Simulation summary

## amorphous indium gallium oxide with an atomic In:Ga ratio of 3:1, O atom (bonded to 3 In and 1 Ga; 3.81 Å from the defect) at interstitial H (charge -1; as H on metal; nearest metals In at 1.9 Å, In at 1.9 Å, In at 2.4 Å, In at 3.1 Å and In at 3.2 Å)
r2SCAN results
remark: not checked against measurements; a learned potential made the glass; usually not the lowest form at this charge; without the cell's charged background, about 0.2 eV higher per unit of positive charge; with the core hole its sign may differ
O 1s binding energy shift in the initial-state approximation, relative to the O mean in the pristine film: 0.11 eV
O 1s BE shift (initial state only, same atom, defective minus pristine): -0.29 eV

## amorphous gallium zinc oxide with an atomic Ga:Zn ratio of 1:5, O atom (bonded to 2 Ga and 1 Zn; 3.49 Å from the defect) at an O vacancy (charge +2; the missing O was bonded to 2 Ga and 1 Zn; nearest metals Ga at 2.1 Å, Zn at 2.6 Å, Zn at 3.0 Å, Ga at 3.3 Å and Zn at 3.4 Å)
r2SCAN results
remark: not checked against measurements; a learned potential made the glass; without the cell's charged background, about 0.2 eV higher per unit of positive charge; with the core hole its sign may differ
O 1s binding energy shift in the initial-state approximation, relative to the O mean in the pristine film: 0.07 eV
O 1s BE shift (initial state only, same atom, defective minus pristine): 0.06 eV

## amorphous indium zinc oxide with an atomic In:Zn ratio of 1:5, O atom (bonded to 2 In and 2 Zn; 3.82 Å from the defect) at an O vacancy with one H 4.0 Å away (charge -1; as H on metal; the missing O was bonded to 4 Zn; the metals nearest to the vacant site are In at 1.9 Å, Zn at 2.0 Å, Zn at 2.0 Å, Zn at 2.0 Å and In at 3.2 Å)
r2SCAN results
remark: not checked against measurements; a learned potential made the glass; it may ionize in a larger cell; metals trap two of the electrons, and in HSE06 such forms are almost never as stable as charge +1; without the cell's charged background, about 0.2 eV higher per unit of positive charge; with the core hole its sign may differ
O 1s binding energy shift in the initial-state approximation, relative to the O mean in the pristine film: -0.40 eV
O 1s BE shift (initial state only, same atom, defective minus pristine): -0.34 eV

## amorphous indium gallium oxide with an atomic In:Ga ratio of 1:5, O atom (bonded to 1 In and 2 Ga; 2.92 Å from the defect) at an O vacancy holding one H (charge -1; as H on metal; the missing O was bonded to 4 Ga; nearest metals Ga at 1.4 Å, Ga at 1.8 Å, Ga at 2.3 Å, Ga at 2.5 Å and Ga at 3.3 Å)
r2SCAN results
remark: not checked against measurements; a learned potential made the glass; it may ionize in a larger cell; metals trap two of the electrons, and in HSE06 such forms are almost never as stable as charge +1; without the cell's charged background, about 0.2 eV higher per unit of positive charge; with the core hole its sign may differ
O 1s binding energy shift in the initial-state approximation, relative to the O mean in the pristine film: 0.07 eV
O 1s BE shift (initial state only, same atom, defective minus pristine): -0.25 eV

## amorphous Ga-Zn oxide (Ga:Zn = 1:1), O atom (of a hydroxyl; neighbours Ga at 1.90 Å (which has 5 O), Zn at 2.02 Å (4 O); H at 0.973 Å; 0.97 Å from the defect) at interstitial H (charge +1; as a hydroxyl; nearest metals Ga at 2.4 Å, Ga at 2.4 Å, Zn at 2.5 Å, Zn at 2.6 Å and Zn at 2.9 Å)
r2SCAN results
remark: not checked against measurements; a learned potential made the glass; without the cell's charged background, about 0.2 eV higher per unit of positive charge; with the core hole its sign may differ
O 1s binding energy shift in the initial-state approximation, relative to the O mean in the pristine film: 0.48 eV
O 1s BE shift (initial state only, same atom, defective minus pristine): 1.32 eV

## Ga2O3 with an amorphous structure, O atom (bonded to 3 Ga; 3.84 Å from the defect) at an O vacancy (charge 0; the missing O was bonded to 3 Ga; nearest metals Ga at 1.5 Å, Ga at 1.6 Å, Ga at 2.1 Å, Ga at 3.2 Å and Ga at 3.4 Å)
r2SCAN results
remark: not checked against measurements; a learned potential made the glass; with the core hole its sign may differ
O 1s binding energy shift in the initial-state approximation, relative to the O mean in the pristine film: 0.51 eV
O 1s BE shift (initial state only, same atom, defective minus pristine): 0.09 eV

## a-In–Ga–Zn–O with cation ratio In:Ga:Zn = 1:3:2, O atom (bonded to 1 In and 3 Ga; 1.83 Å from the defect) at an O vacancy (charge +2; the missing O was bonded to 1 In and 2 Ga; nearest metals In at 2.2 Å, Ga at 2.4 Å, Ga at 2.8 Å, Ga at 2.9 Å and Zn at 3.0 Å)
r2SCAN results
remark: not checked against measurements; a learned potential made the glass; without the cell's charged background, about 0.2 eV higher per unit of positive charge; with the core hole its sign may differ
O 1s binding energy shift in the initial-state approximation, relative to the O mean in the pristine film: 0.28 eV
O 1s BE shift (initial state only, same atom, defective minus pristine): 0.24 eV

## amorphous indium zinc oxide with an atomic In:Zn ratio of 2:1, O atom (bonded to 4 Zn; 3.34 Å from the defect) at an O vacancy (charge +2; the missing O was bonded to 3 In and 1 Zn; nearest metals Zn at 2.1 Å, In at 2.4 Å, In at 2.5 Å, In at 3.0 Å and Zn at 3.7 Å)
r2SCAN results
remark: not checked against measurements; a learned potential made the glass; includes a lasting rearrangement of the glass; without the cell's charged background, about 0.2 eV higher per unit of positive charge; with the core hole its sign may differ
O 1s binding energy shift in the initial-state approximation, relative to the O mean in the pristine film: 0.57 eV
O 1s BE shift (initial state only, same atom, defective minus pristine): 0.16 eV

## amorphous In-Ga-Zn oxide (In:Ga:Zn = 1:4:1), O atom (bonded to 2 In and 1 Ga; 2.65 Å from the defect) at interstitial H (charge +1; as a hydroxyl; nearest metals Ga at 2.3 Å, In at 2.5 Å, In at 2.5 Å, Ga at 2.6 Å and Ga at 2.8 Å)
r2SCAN results
remark: not checked against measurements; a learned potential made the glass; without the cell's charged background, about 0.2 eV higher per unit of positive charge; with the core hole its sign may differ
O 1s binding energy shift in the initial-state approximation, relative to the O mean in the pristine film: -0.37 eV
O 1s BE shift (initial state only, same atom, defective minus pristine): 0.17 eV

## amorphous In-Ga-Zn oxide (In:Ga:Zn = 1:2:1), O atom (bonded to 1 In, 1 Ga and 2 Zn; 3.59 Å from the defect) at an O vacancy holding two H (charge +2; as one H on metal and a hydroxyl; the missing O was bonded to 1 In, 1 Ga and 1 Zn; nearest metals Zn at 1.9 Å, Ga at 2.1 Å, In at 2.9 Å, Ga at 3.3 Å and Ga at 3.3 Å)
r2SCAN results
remark: not checked against measurements; a learned potential made the glass; without the cell's charged background, about 0.2 eV higher per unit of positive charge; with the core hole its sign may differ
O 1s binding energy shift in the initial-state approximation, relative to the O mean in the pristine film: 0.07 eV
O 1s BE shift (initial state only, same atom, defective minus pristine): -0.02 eV

## amorphous gallium zinc oxide with an atomic Ga:Zn ratio of 2:1, O atom (bonded to 2 Ga and 1 Zn; to 3 Ga and 1 Zn without the defect; 3.06 Å from the defect) at an O vacancy (charge +2; the missing O was bonded to 2 Ga and 1 Zn; nearest metals Ga at 2.1 Å, Zn at 2.1 Å, Ga at 2.5 Å, Zn at 2.8 Å and Ga at 3.1 Å)
r2SCAN results
remark: not checked against measurements; a learned potential made the glass; includes a lasting rearrangement of the glass; without the cell's charged background, about 0.2 eV higher per unit of positive charge; with the core hole its sign may differ
O 1s binding energy shift in the initial-state approximation, relative to the O mean in the pristine film: 0.21 eV
O 1s BE shift (initial state only, same atom, defective minus pristine): -0.04 eV

## amorphous gallium zinc oxide with an atomic Ga:Zn ratio of 1:2, O atom (bonded to 1 Ga and 3 Zn; 3.04 Å from the defect) at an O vacancy holding two H (charge 0; as two H on metals; the missing O was bonded to 2 Ga and 1 Zn; nearest metals Zn at 1.7 Å, Ga at 2.3 Å, Ga at 2.3 Å, Zn at 3.4 Å and Ga at 3.4 Å)
r2SCAN results
remark: not checked against measurements; a learned potential made the glass; with the core hole its sign may differ
O 1s binding energy shift in the initial-state approximation, relative to the O mean in the pristine film: 0.49 eV
O 1s BE shift (initial state only, same atom, defective minus pristine): -0.18 eV

## InGaZnO4 with an amorphous structure, O atom (bonded to 1 In, 1 Ga and 2 Zn; 3.43 Å from the defect) at an O vacancy holding one H (charge -1; as H on metal; the missing O was bonded to 2 In and 1 Zn; nearest metals In at 1.8 Å, In at 1.9 Å, Zn at 2.2 Å, Ga at 2.8 Å and Ga at 3.0 Å)
r2SCAN results
remark: not checked against measurements; a learned potential made the glass; the structure isn't a minimum in HSE06; it may ionize in a larger cell; metals trap two of the electrons, and in HSE06 such forms are almost never as stable as charge +1; without the cell's charged background, about 0.2 eV higher per unit of positive charge; with the core hole its sign may differ
O 1s binding energy shift in the initial-state approximation, relative to the O mean in the pristine film: -0.10 eV
O 1s BE shift (initial state only, same atom, defective minus pristine): -0.08 eV

## amorphous In-Ga-Zn oxide (In:Ga:Zn = 2:3:1), O atom (neighbours In at 2.08 Å (which has 5 O), Ga at 2.11 Å (5 O), In at 2.14 Å (5 O), Zn at 2.14 Å (4 O); 2.79 Å from the defect) at an O vacancy (charge +2; the missing O was bonded to 1 In, 1 Ga and 1 Zn; nearest metals Zn at 2.3 Å, In at 2.4 Å, Ga at 2.6 Å, In at 3.0 Å and In at 3.2 Å)
r2SCAN results
remark: not checked against measurements; a learned potential made the glass; includes a lasting rearrangement of the glass; without the cell's charged background, about 0.2 eV higher per unit of positive charge; with the core hole its sign may differ
O 1s binding energy shift in the initial-state approximation, relative to the O mean in the pristine film: 0.38 eV
O 1s BE shift (initial state only, same atom, defective minus pristine): 0.77 eV

## a-In–Ga–Zn–O with cation ratio In:Ga:Zn = 2:1:2, O atom (bonded to 1 In, 1 Ga and 1 Zn; to 1 In and 2 Zn without the defect; 3.28 Å from the defect) at an O vacancy (charge 0; the missing O was bonded to 2 In and 1 Ga; nearest metals In at 1.5 Å, In at 2.0 Å, Ga at 2.1 Å, Ga at 3.2 Å and Zn at 3.4 Å)
r2SCAN results
remark: not checked against measurements; a learned potential made the glass; with the core hole its sign may differ
O 1s binding energy shift in the initial-state approximation, relative to the O mean in the pristine film: -0.55 eV
O 1s BE shift (initial state only, same atom, defective minus pristine): 0.23 eV

## amorphous indium zinc oxide with an atomic In:Zn ratio of 5:1, O atom (bonded to 3 In; 2.85 Å from the defect) at an O vacancy holding one H (charge +1; as H on metal; the missing O was bonded to 4 In; nearest metals In at 2.0 Å, In at 2.3 Å, In at 2.5 Å, In at 2.9 Å and Zn at 3.4 Å)
r2SCAN results
remark: not checked against measurements; a learned potential made the glass; without the cell's charged background, about 0.2 eV higher per unit of positive charge; with the core hole its sign may differ
O 1s binding energy shift in the initial-state approximation, relative to the O mean in the pristine film: -0.30 eV
O 1s BE shift (initial state only, same atom, defective minus pristine): 0.05 eV

## a-In–Ga–Zn–O with cation ratio In:Ga:Zn = 2:1:3, O atom (of a hydroxyl; neighbours Zn at 2.06 Å (which has 4 O), In at 2.08 Å (5 O), Zn at 2.14 Å (5 O); H at 1.037 Å; 1.04 Å from the defect) at interstitial H (charge +1; as a hydroxyl; nearest metals In at 2.4 Å, Zn at 2.4 Å, Zn at 2.5 Å, Zn at 2.6 Å and Zn at 2.7 Å)
r2SCAN results
remark: not checked against measurements; a learned potential made the glass; without the cell's charged background, about 0.2 eV higher per unit of positive charge; with the core hole its sign may differ
O 1s binding energy shift in the initial-state approximation, relative to the O mean in the pristine film: 0.57 eV
O 1s BE shift (initial state only, same atom, defective minus pristine): 0.83 eV

## amorphous indium gallium oxide with an atomic In:Ga ratio of 2:1, O atom (bonded to 3 In and 1 Ga; 2.97 Å from the defect) at interstitial H (charge -1; as a hydroxyl; nearest metals Ga at 2.6 Å, In at 2.7 Å, In at 2.7 Å, In at 2.8 Å and Ga at 3.0 Å)
r2SCAN results
remark: not checked against measurements; a learned potential made the glass; it may ionize in a larger cell; metals trap two of the electrons, and in HSE06 such forms are almost never as stable as charge +1; without the cell's charged background, about 0.2 eV higher per unit of positive charge; with the core hole its sign may differ
O 1s binding energy shift in the initial-state approximation, relative to the O mean in the pristine film: 0.22 eV
O 1s BE shift (initial state only, same atom, defective minus pristine): 0.07 eV

## amorphous gallium zinc oxide with an atomic Ga:Zn ratio of 5:1, O atom (bonded to 3 Ga; 3.03 Å from the defect) at an O vacancy (charge 0; the missing O was bonded to 3 Ga; nearest metals Ga at 1.5 Å, Ga at 1.8 Å, Ga at 2.4 Å, Zn at 3.2 Å and Ga at 3.5 Å)
r2SCAN results
remark: not checked against measurements; a learned potential made the glass; with the core hole its sign may differ
O 1s binding energy shift in the initial-state approximation, relative to the O mean in the pristine film: 0.19 eV
O 1s BE shift (initial state only, same atom, defective minus pristine): -0.21 eV

## amorphous In-Ga-Zn oxide (In:Ga:Zn = 10:1:1), O atom (bonded to 2 In and 1 Ga; 3.24 Å from the defect) at an O vacancy (charge +2; the missing O was bonded to 2 In and 1 Zn; nearest metals Zn at 1.9 Å, In at 2.2 Å, In at 2.3 Å, In at 3.2 Å and In at 3.5 Å)
r2SCAN results
remark: not checked against measurements; a learned potential made the glass; without the cell's charged background, about 0.2 eV higher per unit of positive charge; with the core hole its sign may differ
O 1s binding energy shift in the initial-state approximation, relative to the O mean in the pristine film: 0.48 eV
O 1s BE shift (initial state only, same atom, defective minus pristine): 0.23 eV

## amorphous indium gallium oxide with an atomic In:Ga ratio of 1:2, O atom (bonded to 1 In and 2 Ga; 2.75 Å from the defect) at an O vacancy holding one H (charge -1; as H on metal; the missing O was bonded to 1 In and 2 Ga; nearest metals Ga at 1.5 Å, In at 1.6 Å, Ga at 2.3 Å, Ga at 3.3 Å and In at 3.4 Å)
r2SCAN results
remark: not checked against measurements; a learned potential made the glass; metals trap two of the electrons, and in HSE06 such forms are almost never as stable as charge +1; without the cell's charged background, about 0.2 eV higher per unit of positive charge; with the core hole its sign may differ
O 1s binding energy shift in the initial-state approximation, relative to the O mean in the pristine film: -0.25 eV
O 1s BE shift (initial state only, same atom, defective minus pristine): -0.17 eV

## amorphous In-Zn oxide (In:Zn = 1:2), O atom (bonded to 2 In and 2 Zn; 2.75 Å from the defect) at interstitial H (charge -1; as H on metal; nearest metals Zn at 1.6 Å, Zn at 1.9 Å, In at 2.2 Å, Zn at 3.0 Å and In at 3.4 Å)
r2SCAN results
remark: not checked against measurements; a learned potential made the glass; usually not the lowest form at this charge; without the cell's charged background, about 0.2 eV higher per unit of positive charge; with the core hole its sign may differ
O 1s binding energy shift in the initial-state approximation, relative to the O mean in the pristine film: 0.14 eV
O 1s BE shift (initial state only, same atom, defective minus pristine): -0.10 eV

## amorphous In-Ga-Zn oxide (In:Ga:Zn = 3:2:1), O atom (bonded to 3 In and 1 Ga; 2.65 Å from the defect) at an O vacancy holding two H (charge +2; as one H on metal and a hydroxyl; the missing O was bonded to 3 In and 1 Ga; nearest metals In at 2.1 Å, In at 2.2 Å, Ga at 2.4 Å, In at 2.4 Å and Ga at 3.7 Å)
r2SCAN results
remark: not checked against measurements; a learned potential made the glass; without the cell's charged background, about 0.2 eV higher per unit of positive charge; with the core hole its sign may differ
O 1s binding energy shift in the initial-state approximation, relative to the O mean in the pristine film: 0.13 eV
O 1s BE shift (initial state only, same atom, defective minus pristine): 0.20 eV

## amorphous In-Ga-Zn oxide (In:Ga:Zn = 5:1:6), O atom (bonded to 4 In; 3.44 Å from the defect) at an O vacancy with one H 2.5 Å away (charge -1; as H on metal; the missing O was bonded to 3 In; the metals nearest to the vacant site are In at 1.9 Å, In at 2.2 Å, In at 2.4 Å, In at 2.5 Å and Ga at 3.6 Å)
r2SCAN results
remark: not checked against measurements; a learned potential made the glass; it may ionize in a larger cell; metals trap two of the electrons, and in HSE06 such forms are almost never as stable as charge +1; includes a lasting rearrangement of the glass; without the cell's charged background, about 0.2 eV higher per unit of positive charge; with the core hole its sign may differ
O 1s binding energy shift in the initial-state approximation, relative to the O mean in the pristine film: 0.43 eV
O 1s BE shift (initial state only, same atom, defective minus pristine): -0.23 eV

## a-In–Ga–Zn–O with cation ratio In:Ga:Zn = 5:1:3, O atom (bonded to 1 Ga and 2 Zn; 2.64 Å from the defect) at an O vacancy (charge +2; the missing O was bonded to 2 In and 2 Zn; nearest metals In at 2.3 Å, In at 2.5 Å, Zn at 2.5 Å, Zn at 2.7 Å and Zn at 2.8 Å)
r2SCAN results
remark: not checked against measurements; a learned potential made the glass; includes a lasting rearrangement of the glass; without the cell's charged background, about 0.2 eV higher per unit of positive charge; with the core hole its sign may differ
O 1s binding energy shift in the initial-state approximation, relative to the O mean in the pristine film: 0.49 eV
O 1s BE shift (initial state only, same atom, defective minus pristine): 0.40 eV

## a-In–Ga–Zn–O with cation ratio In:Ga:Zn = 3:1:1, O atom (bonded to 3 In; 3.43 Å from the defect) at interstitial H (charge -1; as a hydroxyl; nearest metals Zn at 2.3 Å, In at 2.5 Å, Zn at 2.5 Å, In at 2.7 Å and In at 3.0 Å)
r2SCAN results
remark: not checked against measurements; a learned potential made the glass; metals trap two of the electrons, and in HSE06 such forms are almost never as stable as charge +1; without the cell's charged background, about 0.2 eV higher per unit of positive charge; with the core hole its sign may differ
O 1s binding energy shift in the initial-state approximation, relative to the O mean in the pristine film: -0.24 eV
O 1s BE shift (initial state only, same atom, defective minus pristine): -0.23 eV

## a-In–Ga–Zn–O with cation ratio In:Ga:Zn = 1:1:2, O atom (neighbours Ga at 1.94 Å (which has 4 O), Zn at 2.00 Å (4 O), Zn at 2.02 Å (3 O), Zn at 2.04 Å (4 O); 2.5 Å from the defect) at an O vacancy (charge 0; the missing O was bonded to 2 In and 2 Zn; nearest metals Zn at 1.6 Å, In at 1.9 Å, In at 2.4 Å, Zn at 2.6 Å and Ga at 3.3 Å)
r2SCAN results
remark: not checked against measurements; a learned potential made the glass; with the core hole its sign may differ
O 1s binding energy shift in the initial-state approximation, relative to the O mean in the pristine film: 0.84 eV
O 1s BE shift (initial state only, same atom, defective minus pristine): 0.39 eV

## a-In–Ga–Zn–O with cation ratio In:Ga:Zn = 4:1:1, O atom (bonded to 3 In and 1 Ga; 3.12 Å from the defect) at an O vacancy holding one H (charge +1; as H on metal; the missing O was bonded to 3 In; nearest metals In at 2.1 Å, In at 2.3 Å, In at 2.5 Å, In at 3.1 Å and In at 3.2 Å)
r2SCAN results
remark: not checked against measurements; a learned potential made the glass; without the cell's charged background, about 0.2 eV higher per unit of positive charge; with the core hole its sign may differ
O 1s binding energy shift in the initial-state approximation, relative to the O mean in the pristine film: -0.17 eV
O 1s BE shift (initial state only, same atom, defective minus pristine): 0.17 eV

## In2O3 with an amorphous structure, O atom (bonded to 3 In; to 4 In without the defect; 1.72 Å from the defect) at an O vacancy holding two H (charge +2; as one H on metal and a hydroxyl; the missing O was bonded to 4 In; nearest metals In at 2.0 Å, In at 2.3 Å, In at 2.4 Å, In at 2.9 Å and In at 4.0 Å)
r2SCAN results
remark: not checked against measurements; a learned potential made the glass; without the cell's charged background, about 0.2 eV higher per unit of positive charge; with the core hole its sign may differ
O 1s binding energy shift in the initial-state approximation, relative to the O mean in the pristine film: 0.09 eV
O 1s BE shift (initial state only, same atom, defective minus pristine): 0.42 eV

## amorphous indium zinc oxide with an atomic In:Zn ratio of 1:3, O atom (bonded to 2 In and 2 Zn; 3.07 Å from the defect) at interstitial H (charge -1; as H on metal; nearest metals Zn at 1.6 Å, In at 1.9 Å, Zn at 2.4 Å, Zn at 3.1 Å and Zn at 3.4 Å)
r2SCAN results
remark: not checked against measurements; a learned potential made the glass; usually not the lowest form at this charge; without the cell's charged background, about 0.2 eV higher per unit of positive charge; with the core hole its sign may differ
O 1s binding energy shift in the initial-state approximation, relative to the O mean in the pristine film: -0.03 eV
O 1s BE shift (initial state only, same atom, defective minus pristine): 0.03 eV

## a-In–Ga–Zn–O with cation ratio In:Ga:Zn = 1:3:6, O atom (bonded to 2 Ga and 2 Zn; 3.38 Å from the defect) at an O vacancy (charge +2; the missing O was bonded to 2 Ga and 1 Zn; nearest metals Ga at 1.6 Å, Ga at 2.0 Å, Zn at 2.4 Å, Ga at 3.3 Å and Zn at 3.3 Å)
r2SCAN results
remark: not checked against measurements; a learned potential made the glass; includes a lasting rearrangement of the glass; without the cell's charged background, about 0.2 eV higher per unit of positive charge; with the core hole its sign may differ
O 1s binding energy shift in the initial-state approximation, relative to the O mean in the pristine film: 1.24 eV
O 1s BE shift (initial state only, same atom, defective minus pristine): 0.09 eV

## amorphous indium zinc oxide with an atomic In:Zn ratio of 1:1, O atom (bonded to 2 In and 1 Zn; to 2 In and 2 Zn without the defect; 3.51 Å from the defect) at an O vacancy holding one H (charge +1; as H on metal; the missing O was bonded to 1 In and 3 Zn; nearest metals In at 1.8 Å, Zn at 2.1 Å, Zn at 2.3 Å, Zn at 3.1 Å and Zn at 3.3 Å)
r2SCAN results
remark: not checked against measurements; a learned potential made the glass; includes a lasting rearrangement of the glass; without the cell's charged background, about 0.2 eV higher per unit of positive charge; with the core hole its sign may differ
O 1s binding energy shift in the initial-state approximation, relative to the O mean in the pristine film: -0.29 eV
O 1s BE shift (initial state only, same atom, defective minus pristine): -0.42 eV